First-principles data

DFT (PBEsol) predicts that cubic AgTlGeF₆ (F4̄3m) has a Voigt-Reuss-Hill Poisson ratio ν_VRH of 0.423, a polycrystalline longitudinal elastic wave velocity vl of 3.223 km/s, a transverse sound velocity vt of the polycrystalline aggregate of 1.180 km/s and a θD from elastic constants of 155.8 K.
DFT-LDA predicts that orthorhombic YCl₃ (yttrium(III) chloride) (Pmmn) has a photon energy at which the absorption coefficient reaches 10 μm⁻¹ of 4.086 eV, a reflectivity at 589 nm of 10.80 %, a real refractive index (589 nm) of 1.979, an optical extinction coefficient at a wavelength of 589 nm of 0.000, a real refractive index (193 nm) of 2.596 and an optical extinction coefficient at a wavelength of 193 nm of 0.731.
r2SCAN meta-GGA predicts that trigonal Y₂Pt₃PdZn₂ (P3m1) has an elastic stiffness coefficient c33 of 183.9 GPa, an elastic stiffness coefficient c44 of 44.46 GPa, a Voigt-Reuss-Hill Poisson ratio ν_VRH of 0.342, a polycrystalline longitudinal elastic wave velocity vl of 4.120 km/s, a transverse sound velocity vt of the polycrystalline aggregate of 2.019 km/s and a θD from elastic constants of 255.1 K.
r²SCAN+D3(BJ) predicts that trigonal Zr₃Br₂Cl₄ (P3m1) has a computed energy band gap of 0.7 eV.
PET-OMat-S (machine-learned potential) gives Mn2N (P63/mmc) a cell volume per atom of 9 Å^3/atom.
DFT (PBEsol) gives monoclinic InGaPAs (Cm) (+3% strain along [001], no Poisson relaxation) an E(ε) − E(0) of 7.404 meV per atom and a longitudinal stress in uniaxial tension (+) or compression (−) of 3.289 GPa.
r²SCAN+rVV10 gives CdMnSi (P4/nmm) a ΔHf of 0.0 eV/atom.
PET-OMat-S (machine-learned potential) gives rhombohedral FeCuSb₂O₆ (R3) a G_VRH of 40.42 GPa, an E_Hill of 98.84 GPa, an elastic stiffness coefficient c11 of 190.3 GPa, an elastic stiffness coefficient c12 of 75.95 GPa, an elastic stiffness coefficient c13 of 18.16 GPa and an elastic stiffness coefficient c33 of 54.10 GPa.
r2SCAN meta-GGA gives 6H-carborundum a θD from elastic constants of 1192 K. When it is measured, the Debye temperature is 1200 K (6H, 300 K).
Stillinger-Weber (force field) gives trigonal Cd₃Hg₂ZnTe₆ (P3m1) a bulk modulus B0 of 45 GPa.
DFT (PBEsol) gives orthorhombic Nb₁₁W (Cmmm) a D(E) averaged from about 0.4 eV below to about 0.4 eV above EF of 1.298 states/eV per atom, a G_VRH of 33.52 GPa, an E_Hill of 95.00 GPa, a Voigt-Reuss-Hill Poisson ratio ν_VRH of 0.417, a polycrystalline longitudinal elastic wave velocity vl of 4.946 km/s and a transverse sound velocity vt of the polycrystalline aggregate of 1.865 km/s.
HSE06+D3(BJ) gives monoclinic As₂SSe₂ (C2/m) (0.5 GPa) a reflectivity at 589 nm of 45.57 %, a real refractive index (589 nm) of 4.777, an optical extinction coefficient at a wavelength of 589 nm of 1.315, a real refractive index (193 nm) of 1.253 and an optical extinction coefficient at a wavelength of 193 nm of 2.121. Measurements on As2SSe2 (amorphous) at ambient pressure find a refractive index of 2.7 (at 1550 nm).
AM05 predicts that orthorhombic TaAu₃ (Pmmn) (in the ZrAu₃ lattice) has a D(E) averaged from about 0.2 eV below to about 0.2 eV above EF of 0.385 states/eV per atom.
GFN1-xTB (tight binding) predicts that InAlP2 (P-4m2) has a cell volume per atom of 24 Å^3/atom.
PET-OMat-S (machine-learned potential) predicts that tetragonal YGe₂ (I4₁/amd) (-2% (001) biaxial strain) has a cell volume per atom of 21 Å^3/atom.
MACE-MPA-0 (machine-learned potential) gives alpha-TiPt (+4.5% strain along [010], no Poisson relaxation) an E(ε) − E(0) of 25.56 meV per atom and a longitudinal stress in uniaxial tension (+) or compression (−) of 10.28 GPa.